Computed values

We ran DD-r2SCAN on the As_N-P_N associate in GaN (lowest-energy configuration for each charge state) (remark: not checked against measurements) and found that its lowest principal value of the elastic dipole (positive if it expands the crystal) (charge +1, Fermi level at the valence band top) is 30.5 eV, its middle principal value of the elastic dipole (positive if it expands the crystal) (charge +1, Fermi level at the valence band top) is 43.6 eV and its highest principal value of the elastic dipole (positive if it expands the crystal) (charge +1, Fermi level at the valence band top) is 44.0 eV.
When the S_O-Ti_Hf associate in monoclinic HfO2 in P21/c (lowest-energy configuration for each charge state) is calculated with DD-r2SCAN (remark: the supercell may bias an open shell's anisotropy; not checked against measurements), the lowest principal value of the elastic dipole (positive if it expands the crystal) (charge -1, Fermi level at the valence band top) is 0.3 eV, the middle principal value of the elastic dipole (positive if it expands the crystal) (charge -1, Fermi level at the valence band top) is 14.9 eV and the highest principal value of the elastic dipole (positive if it expands the crystal) (charge -1, Fermi level at the valence band top) is 18.7 eV.
When C on Si's site next to C on Si's site in 4H-SiC in P63mc (in its lowest form at each charge) is calculated with DD-r2SCAN (remark: not checked against measurements), the lowest principal value of the elastic dipole (positive if it expands the crystal) (charge +2, Fermi level at the valence band top) is -33.8 eV, the middle principal value of the elastic dipole (positive if it expands the crystal) (charge +2, Fermi level at the valence band top) is -24.4 eV and the highest principal value of the elastic dipole (positive if it expands the crystal) (charge +2, Fermi level at the valence band top) is -7.2 eV.
We ran DD-r2SCAN on the Al_Si-Mg_Si associate in quartz (SiO2) in P3221 (lowest-energy configuration for each charge state) (remark: the pair may not be bound; the supercell may bias an open shell's anisotropy; not checked against measurements) and found that its lowest principal value of the elastic dipole (positive if it expands the crystal) (charge -2, Fermi level at the valence band top) is 2.2 eV, its middle principal value of the elastic dipole (positive if it expands the crystal) (charge -2, Fermi level at the valence band top) is 4.2 eV and its highest principal value of the elastic dipole (positive if it expands the crystal) (charge -2, Fermi level at the valence band top) is 9.6 eV.
When the Ga_Al-Y_Al associate in alpha-Al2O3 in R-3c (lowest-energy configuration for each charge state) is calculated with r²SCAN (remark: not checked against measurements), the lowest principal value of the elastic dipole (positive if it expands the crystal) (charge -2, Fermi level at the valence band top) is 29.6 eV, the middle principal value of the elastic dipole (positive if it expands the crystal) (charge -2, Fermi level at the valence band top) is 57.9 eV and the highest principal value of the elastic dipole (positive if it expands the crystal) (charge -2, Fermi level at the valence band top) is 57.9 eV.